Formula & Space group & System & Functional & Remark & Segregation energy (on the site nearest the fault plane, negative if bound) [eV] \\
\hline
ruthenium & P63/mmc & Sc substituting for Ru at the I1 intrinsic stacking fault on (0001) & PBEsol on r2SCAN geometries & not checked against measurements; the reference site may not be converged & -0.361 \\